Simulation summary

[r²SCAN] Ba3La2Sb4 (Pnma): formation energy from the elements = -1.31 eV per atom
[r²SCAN] Ca5VP4 (P21/m): formation energy from the elements = -1.08 eV per atom
[r²SCAN+rVV10] GaSn2Sb (R-3m): formation energy from the elements = 0.18 eV per atom
[r²SCAN] SmRu2B2 (Fddd): formation energy from the elements = -0.61 eV per atom
[r²SCAN+rVV10] ZnMnCrTe3 (P4mm): formation energy from the elements = -0.36 eV per atom
[r²SCAN] BaMo2O6 (P-1), NM calculation: formation energy from the elements = -2.50 eV per atom
[r²SCAN] CrHf3N5 (Cmc21): formation energy from the elements = -1.60 eV per atom
[r²SCAN+rVV10] KNbMoO6 (P41): formation energy from the elements = -2.51 eV per atom